Calculated properties

At the B2GP-PLYP-D3(BJ)//ωB97X-D3(BJ) level, gaseous Fe(C2H4)(CO)3 (name: tricarbonyl(ethylene)iron) (remark: not checked against measurements; the double hybrid and the other functionals disagree; spin-contaminated) shows an anion vertical detachment energy of 1.17 eV. According to r2SCAN-D4//ωB97X-D3(BJ), gaseous Co(allyl)(CO)3 (name: (allyl)tricarbonylcobalt) (remark: not checked against measurements) has an anion vertical detachment energy (the anion is rearranged) of 2.15 eV. At the B2GP-PLYP-D3(BJ)//ωB97X-D3(BJ) level, gaseous RuH2F (name: fluorodihydridoruthenium) (remark: not checked against measurements) shows an anion vertical detachment energy of 2.08 eV. At the PBE0-D3(BJ)//ωB97X-D3(BJ) level, gaseous MoOCl(NEt2) (name: chloro(diethylamido)oxomolybdenum) (remark: not checked against measurements) shows an anion vertical detachment energy of 1.27 eV. According to r2SCAN-D4//ωB97X-D3(BJ), gaseous HNCO (name: isocyanic acid) (remark: not checked against measurements; the ion is at best metastable) has an anion vertical detachment energy of 0.88 eV. According to CCSD(T)//ωB97X-D3(BJ), gaseous Ni(PMe3) (name: (trimethylphosphine)nickel) (remark: not checked against measurements) has an anion vertical detachment energy (the anion is in loosely held pieces) of 1.40 eV. At the r2SCAN-D4//ωB97X-D3(BJ) level, gaseous GaH3(NH3) (name: amminetrihydridogallium) (remark: not checked against measurements; the ion is at best metastable) shows an anion vertical detachment energy (the anion is in loosely held pieces) of 1.29 eV. At the PBE0-D3(BJ)//ωB97X-D3(BJ) level, gaseous AlMe3(PH3) (name: trimethyl(phosphine)aluminium) (remark: not checked against measurements; the ion is at best metastable) shows an anion vertical detachment energy of 1.21 eV. At the B2GP-PLYP-D3(BJ)//ωB97X-D3(BJ) level, gaseous AuF2 (name: gold difluoride) (remark: not checked against measurements) shows an anion vertical detachment energy of 4.66 eV. According to ωB97M-V//ωB97X-D3(BJ), gaseous TiOI (name: iodooxotitanium) (remark: not checked against measurements; probably a little low, as the bonds to iodine come out too short) has an anion vertical detachment energy of 1.60 eV. At the PBE0-D3(BJ)//ωB97X-D3(BJ) level, gaseous Ta(OH)2 (name: dihydroxotantalum) (remark: not checked against measurements) shows an anion vertical detachment energy of 0.59 eV. According to CCSD(T)//ωB97X-D3(BJ), gaseous iPr (name: isopropyl radical) (remark: not checked against measurements; more diffuse functions might bind the anion more; the ion is at best metastable) has an anion vertical detachment energy of 0.18 eV. According to B2GP-PLYP-D3(BJ)//ωB97X-D3(BJ), gaseous AlCl2(dmp) (name: dichloro(3-dimethylaminopropyl)aluminium) (remark: not checked against measurements; the ion is at best metastable) has an anion vertical detachment energy of 1.43 eV. According to B2GP-PLYP-D3(BJ)//ωB97X-D3(BJ), gaseous ZrI (name: zirconium monoiodide) (remark: not checked against measurements; spin-contaminated; probably a little low, as the bonds to iodine come out too short) has an anion vertical detachment energy of 1.18 eV. At the ωB97M-V//ωB97X-D3(BJ) level, gaseous As(NH2) (name: amidoarsenic) (remark: not checked against measurements) shows an anion vertical detachment energy of 0.75 eV. According to r2SCAN-D4//ωB97X-D3(BJ), gaseous MoO(Me-amd)2 (name: bis(N,N'-dimethylacetamidinato)oxomolybdenum) (remark: not checked against measurements; the ion is at best metastable) has an anion vertical detachment energy of 0.42 eV.